Calculated properties

NEt3 adsorbed on Ru(0001), with a full layer of H in fcc hollows, coverage 0.99 per nm², intact by r²SCAN+rVV10 (remark: at best metastable, as a reacted form is lower in r2SCAN+rVV10) => net Bader charge on the adsorbate 0.06 e, work function change on adsorption -0.71 eV